{"formula": "Na2MgCl4", "sg": "Pbam", "case": "(100) surface, 13.7 Å film", "xc": "PBEsol+D3", "ionization energy [eV]": 6.5}
{"formula": "Ba2SrTi3O9", "sg": "P3m1", "xc": "rigid-ion Morse (force field)", "remark": "doubtful", "V/N [Å3/atom]": 13}
{"formula": "TaMoIr2Si2", "sg": "Pmc2_1", "xc": "DFT-PBEsol", "unit-cell edge length a [Å]": 3.799, "unit cell dimension b [Å]": 7.176, "c lattice constant [Å]": 6.298, "ρ [g/cm^3]": 13.88, "⟨dNN⟩ [Å]": 2.437, "Ta–neighbour distance averaged over the 15 closest atoms [Å]": 2.923}
{"formula": "ordered Hg0.5Zn0.5S", "sg": "P3m1", "xc": "DFT-PBEsol", "elastic stiffness coefficient c13 [GPa]": 47.96, "elastic stiffness coefficient c33 [GPa]": 127.9, "elastic stiffness coefficient c44 [GPa]": 19.94}
{"formula": "Mg3As2", "sg": "P4_2/nmc", "case": "neutral point defect V(As) (site 1 of 3), calculated in a cell of 40 atoms", "xc": "AM05", "remark": "doubtful", "net magnetic moment of the simulation cell (spin only) [μB]": 0.000, "maximum spin magnetic moment on a single atom [μB]": 0.000}
{"formula": "greenockite (CdS)", "case": "point defect In(Cd), 1 in every 18 substituted", "xc": "DFT-r2SCAN", "substitution energy [eV]": 1.0}
{"formula": "InAlO3", "sg": "R3c", "case": "neutral point defect V(In), 40 atoms per supercell, pure elements as reference", "xc": "DFT-PBEsol", "remark": "doubtful: it includes the strain energy of another functional's geometry", "formation energy E_f [eV]": 8.3}
{"formula": "β-Ga2Se3", "sg": "Cc", "case": "neutral point defect V(Ga) (site 2 of 2), supercell of 30 atoms, under selenium-rich conditions", "xc": "DFT-PBEsol", "formation energy E_f [eV]": 1.4}